{"compound": "Bi at the Σ7 (321)[-111] symmetric tilt grain boundary in fcc Al", "system": "one solute atom per 1.19 nm²", "method": "DFT-r2SCAN", "remark": "this method missed its lab check", "segregation energy from a substitutional site in bulk Al (negative if bound) (most stable site) [eV]": -1.29}